loss of one N atom from adsorbed HCN to the W(110) surface, leaving CH* and N* / harmonic transition-state theory on optB88-vdW//rev-vdW-DF2 (remark: the same calculation in rev-vdW-DF2 missed its lab check on barriers) / log₁₀ of the forward rate constant k$_{f}$ (s⁻¹) at 200 °C 3.9 / log₁₀ of the forward rate constant k$_{f}$ (s⁻¹) at 300 °C 5.5 / log₁₀ of the forward rate constant k$_{f}$ (s⁻¹) at 400 °C 6.7 / log10 of the reverse rate constant in s⁻¹ at 300 °C, per site at unit coverages -2.6 / log10 of the reactive sticking coefficient at 300 °C 0.0
CO$_{2}$/hydroxylated m-HfO$_{2}$($\bar{1}$11), OH density 2.3 nm⁻² terminal and 2.3 nm⁻² bridging, 0.76 intact molecules per nm² / r2SCAN+rVV10 (remark: at best metastable, as a reacted form is lower in r2SCAN+rVV10) / surface distortion energy 1.11 eV / molecular deformation energy on adsorption 2.12 eV / interaction energy of the strained adsorbate and surface in the distortion/interaction analysis -4.30 eV / nonlocal dispersion contribution to the adsorption energy -0.28 eV / change in vibrational zero-point energy (ZPE) due to adsorption 0.07 eV / highest normal-mode wavenumber of the adsorbate in the harmonic approximation 1691 cm^-1
the gas-phase reaction InCl2(NHMe) → InHCl2 + HN=CH2 / transition-state theory on r2SCAN-D4//PBE0-D3(BJ) (remark: not checked against measurements) / log10 of the first-order rate coefficient at the high-pressure limit, in s⁻¹, at 200 °C -4.3 / log10 of the first-order rate coefficient at the high-pressure limit, in s⁻¹, at 300 °C -1.3 / log10 of the first-order rate coefficient at the high-pressure limit, in s⁻¹, at 400 °C 0.9
diamond cubic silicon [#227], point defect $\mathrm{Mo_{i}}$ / DD-RSH-CAM (remark: a lower state may be missing; this method missed its lab check on levels) / zero-phonon line for electron capture in charge state +1 0.79 eV / d$_{FC}$ (electron capture, initial charge state +1) 0.09 eV / mean phonon energy ħω for electron capture at q = +1 37 meV / lower bound on the Huang–Rhys factor S for electron capture in charge state +1 2.4 / classical barrier for electron capture by multiphonon emission at a center of charge +1 1.38 eV / peak emission energy E$_{em}$ for electron capture at charge +1 (if radiative) 0.70 eV
NiCl2(10-14), reaction Ni* + 2 Cl* + 2 iPrOH(g) → Ni vacancy + Ni(OiPr)2(g) + 2 HCl(g) at a top Ni atom (originally bonded to 5 Cl), 1.44 nm² cell / ωB97M-V//r2SCAN+rVV10 (remark: r2SCAN+rVV10 missed its lab check on which materials etch) / overall reaction energy, normalised to the number of atoms removed 4.98 eV
AlHF* → AlH* + F* on the Al-terminated RuAl(100) surface / rev-vdW-DF2 / Al-F bond length in the transition state (breaking bond) 3.58 angstrom / magnitude of the imaginary vibrational wavenumber at the saddle point, slab kept rigid 60 cm^-1 / net QTAIM charge on the adsorbate in the transition state -1.37 e / zero-point energy contribution to the forward activation barrier -0.02 eV
the gas-phase dissociation Rh(PF3)4⁻ → Rh(PF3)3⁻ + PF3 / ωB97M-V//ωB97X-D3(BJ) (remark: not checked against measurements) / dissociation energy at 0 K 1.95 eV
isolated neutral Cu–Rb diatomic system, pair energy minus the sum of the isolated-atom energies, lowest state found / scalar-relativistic PBE0 (remark: not checked against measurements) / interatomic potential energy U(r) at r = 0.6 Å 966.7 eV / interatomic potential energy U(r) at r = 0.7 Å 547.7 eV / interatomic potential energy U(r) at r = 0.8 Å 308.6 eV / interatomic potential energy U(r) at r = 0.9 Å 182.0 eV / interatomic potential energy U(r) at r = 1 Å 111.9 eV / interatomic potential energy U(r) at r = 1.1 Å 70.78 eV
polar orthorhombic (Pca21) ZrO$_{2}$ with Sc on 3.12% of the cation sites and Nb on 3.12% of the cation sites, 0 GPa, Zr$_{30}$ScNbO$_{64}$ quasirandom supercell, single configuration / DFT-LDA (remark: not checked against measurements) / bulk modulus (Voigt–Reuss–Hill average) 223 GPa / VRH shear modulus 109 GPa
amorphous InGaZnO4 of low density (5.24 g/cm³), O atom (neighbours Zn at 1.89 Å (which has 4 O), Zn at 2.02 Å (4 O), In at 2.15 Å (5 O), In at 2.17 Å (6 O); 2.45 Å from the defect) at interstitial H (charge 0; as H on metal; nearest metals Zn at 1.7 Å, Zn at 2.3 Å, Zn at 2.9 Å, Ga at 3.1 Å and In at 3.4 Å) / LAK on r2SCAN geometries (remark: a learned potential made the glass; this form is never the stable one in HSE06) / ¹⁷O a$_{iso}$ -53.4 MHz / ¹⁷O hyperfine coupling A$_{xx}$ (smallest-magnitude principal value) -40.5 MHz / principal ¹⁷O hyperfine coupling constant of intermediate magnitude -40.9 MHz / principal ¹⁷O hyperfine coupling constant of largest magnitude -78.9 MHz
(001) slab in vacuum with 6 cation layers cleaved from bulk θ-Al$_{2}$O$_{3}$ (space group C2/m), hkl for a 11.8 × 2.9 × 5.6 Å cell, adsorbate-free, in-plane cell optimized, areas quoted as cleaved / HSE06 on r2SCAN+rVV10 geometries (remark: not checked against measurements; the film left that phase as it relaxed, and what it became depends on the search) / slab energy in excess of the bulk crystal divided by the total area of both surfaces 1.852 J/m^2 / energy relative to the bulk α (corundum, R-3c) phase 374.0 meV per cation / unsigned vacuum potential jump ΔV$_{vac}$ between opposite faces 0.01 eV
β-Si$_{3}$N$_{4}$(0001) slab whose surface carries 6.0 F atoms and 6.0 NH species per nm², ligand transfer F* + Sn(acac)2 → acac* + SnF(acac), which hands acac to a top Si atom (originally bonded to 3 N and 1 F), lateral cell area of 1.50 nm² / r2SCAN+rVV10 / r(O-Si) at the TS, bond formed 1.74 angstrom / r(Sn-F) at the TS, bond formed 2.11 angstrom / Sn-O interatomic distance at the saddle point, shorter of two bonds the reaction breaks 2.52 angstrom / Sn-O interatomic distance at the saddle point, longer of two bonds the reaction breaks 2.93 angstrom / r(F-Si) at the TS, bond broken 2.27 angstrom / lower bound for the TS imaginary mode (magnitude) 138 cm^-1
amorphous In-Ga-Zn oxide (In:Ga:Zn = 5:1:6), O atom (bonded to 1 In and 3 Zn; 3.38 Å from the defect) at an O vacancy (charge +2; the missing O was bonded to 1 In, 1 Ga and 2 Zn; nearest metals In at 2.2 Å, Zn at 2.6 Å, Zn at 2.8 Å, Ga at 2.9 Å and Zn at 3.0 Å) / r2SCAN meta-GGA (remark: such values missed their lab check; a learned potential made the glass; the structure isn't a minimum in HSE06) / ¹⁷O quadrupole coupling C_Q (eQV_zz/h) 1.78 MHz / EFG tensor asymmetry 0.89
V4Zn5 [I4/mmm] / r2SCAN+rVV10//rev-vdW-DF2 (remark: not checked against measurements) / ΔE$_{f}$ -0.09 eV/atom
Ge-substituted GaN (P63mc, Ga-site dopant fraction 2.78%, dopant concentration 1.2×10²¹ cm⁻³), periodically repeated neutral dopants, lattice constants fixed at the undoped r2SCAN values, no SOC / TASK on r2SCAN geometries (remark: the same calculation in HSE06 missed its lab check) / optical effective mass along the c axis (undoped host, rigid bands, same electron concentration) 0.409 m_0 / optical effective mass for E ⊥ c (pure host, rigid bands, equal electron count) 0.465 m_0
gaseous BCl2I⁻, doublet, anion of: dichloroiodoborane / ωB97X-D3(BJ) / Hirshfeld charge on B -0.15 e / Hirshfeld charge per Cl atom -0.26 e / Hirshfeld charge on I -0.33 e / Hirshfeld N$_{α}$ − N$_{β}$ for the B atom 0.65 / Hirshfeld spin population per Cl atom 0.11 / Hirshfeld N$_{α}$ − N$_{β}$ for the I atom 0.13
AlN(0001) slab with three F adatoms per four first-layer Al atoms, Cl atom (in Cl3Si; bonded to Si; Cl-Si 2.04 Å) of reacted SiCl4 (split into Cl3Si (on F) and Cl (on Al)), adsorbed at a surface density of 1.00 × 10¹⁴ per cm² / r2SCAN ΔSCF on r2SCAN+rVV10 geometries (remark: not checked against measurements; the slab has an unscreened polarization field; other products may be lower) / E$_{B}$(Cl 2p3/2) − E$_{B}$(Cl 2p3/2, Cl bonded to Si in SiCl$_{4}$ gas) 0.37 eV / initial-state contribution to the chlorine 2p3/2 chemical shift from chlorine bonded to silicon in SiCl$_{4}$ vapour 1.60 eV / screening contribution to the Cl 2p3/2 binding energy shift with respect to Cl bound to Si in gaseous SiCl$_{4}$ -1.23 eV
amorphous In-Zn-O with In:Zn = 1:5, Zn atom (neighbours O at 1.92, 1.98 and 2.00 Å; H at 1.71 Å; nearest metal Zn at 2.85 Å; 1.71 Å from the defect) at an O vacancy holding one H (charge +1; as H on metal; the missing O was bonded to 4 Zn; nearest metals Zn at 1.8 Å, Zn at 1.8 Å, Zn at 2.4 Å, Zn at 2.9 Å and Zn at 3.1 Å) / HSE06 ΔSCF on r2SCAN geometries (remark: not checked against measurements; a learned potential made the glass; without the cell's charged background, about 0.2 eV higher per unit of positive charge) / core-electron binding energy shift ΔCEBE of Zn 2p from the Zn mean in the defect-free film 0.03 eV
CH$_{3}$CH$_{2}$CHCH$_{2}$(ads) on Ir(211) / detailed balance with unit sticking on optB88-vdW//rev-vdW-DF2 (remark: the same calculation in rev-vdW-DF2 missed its lab check on binding energies) / base-10 logarithm of the desorption rate constant in s⁻¹ at 200 °C -4.4 / base-10 logarithm of the desorption rate constant in s⁻¹ at 300 °C -0.5 / base-10 logarithm of the desorption rate constant in s⁻¹ at 400 °C 2.1
gaseous InMe3(NHMe2)⁺, doublet, cation of: (dimethylamine)trimethylindium / ωB97X-D3(BJ) / max. bond angle C-In-N 102 deg
wurtzite gallium nitride [#186], $\mathrm{B_{Ga}}$-$\mathrm{B_{Ga}}$ complex, charge +1, spin 1/2, about C1 symmetry, nucleus: Ga with 4 N at 1.91 to 2.01 Å, 2.01 Å from the atom with the most spin / HSE06 hybrid DFT (remark: the isotropic part lacks core polarization) / ⁶⁹Ga isotropic hyperfine coupling -89.0 MHz / ⁶⁹Ga anisotropic hyperfine parameter b (A∥ = a + 2b) -2.92 MHz
α-cristobalite SiO2(101) with 4.9 Si-H per nm², etch step (*O)3SiH + HF(g) + NH3(g) → (*O)2SiHF + *OH + NH3(g) (HF breaking the Si-O back bond, with NH3 as the proton's relay), periodic slab with a lateral area of 1.63 nm² / rev-vdW-DF2//r2SCAN+rVV10 (remark: r2SCAN+rVV10 missed its lab check on barriers; a better way to the gas may need less; a higher saddle may lie on the way; the saddle covers only a later part of the step) / maximum energy increase from any state to any later state along the reaction path, counting desorption 1.05 eV
AuAl [#11], point defect $\mathrm{V_{Al}}$, cell_angle_beta 92 / PBEsol + transition-state theory with r2SCAN vibrations (remark: the same calculation in r2SCAN missed its lab check on diffusion in compounds) / log10 D$_{d}$ ∥ b (defect diffusivity in cm²/s, T = 300 °C) -8.4
aqueous cleavage of the Si-O bond of Si(OSi(OH)3)2(OH)-OSi(OH)3 (a cluster model of SiO2) by OH⁻, 3 extra explicit H2O, [etchant] = 1 M, associative pathway / PBE0-D3(BJ)/SMD//B3LYP-D4 (remark: this method missed its lab check; the change with temperature is unreliable) / log10(k$_{Eyring}$/s⁻¹) per bond at 80 °C with 1 mol/L etchant 1.8